Computed values

Crystal  Symmetry  System  Method  Computed band gap [eV]
HfRb2ClI5  I4mm, #107  at 2 GPa  HSE06 hybrid DFT  2.70
SnCd3Se2Te2  P4mm  +3% biaxial strain in the (001) plane  rev-vdW-DF2  0.00
InPS2Te2  C2, #5  -  GW (G₀W₀@PBE)  0.81
CuIn intermetallic  P4/mmm, #123  -  DFT (PBEsol)  0.00